a Si₂Ge≡Ge• centre near the SiO2/relaxed Si0.25Ge0.75(001) interface (1.4 Å into the Si0.25Ge0.75 from interface 1, total charge 0, reaction: Ge• + HF → Ge-F + H) was studied in r²SCAN (remark: one path at one site in one model; not checked against measurements), where its E(separated products) − E(separated reactants) equals 1.25 eV.

Within r²SCAN, a Ga DB backed by three As atoms near the In0.5Ga0.5As(110)/Al2O3 interface (0.8 Å into the In0.5Ga0.5As from interface 2, the lower (110) face of In0.5Ga0.5As against Al2O3, total charge 0, reaction: Ga• + H2 → Ga-H + H) (remark: one path at one site in one model; may include a change elsewhere in the stack; not checked against measurements) is found to have an E(separated products) − E(separated reactants) of 1.58 eV.

Within r²SCAN, silicon dangling bond with two N neighbors and one O neighbor, near the interface between Si(001) and Si2N2O (3.5 Å into the amorphous Si2N2O from interface 1, total charge 0, reaction: Si• + HF → Si-F + H) (remark: one path at one site in one model; an end point may not be fully relaxed; not checked against measurements) is found to have an E(separated products) − E(separated reactants) of -0.74 eV.

Within HISS, a Si dangling bond backed by two Si and one Ge near the interface of the HfO2/SiO2 stack on Si0.75Ge0.25(001) strained to Si (0.4 Å into the Si0.75Ge0.25 from interface 1, the upper (001) face of Si0.75Ge0.25 against SiO2, total charge 0, reaction: Si• + HF → Si-F + H) (remark: one path at one site in one model; not checked against measurements) is found to have an E(separated products) − E(separated reactants) of 0.16 eV.

Within r2SCAN+rVV10, a dangling bond on a Ge atom bound to three Si atoms in the vicinity of the unstrained Si0.75Ge0.25(001)–SiO2 interface (0.5 Å into the Si0.75Ge0.25 from interface 2, total charge 0, reaction: Ge• + HCl → Ge-Cl + H) (remark: one path at one site in one model; not checked against measurements) is found to have an E(separated products) − E(separated reactants) of 1.09 eV.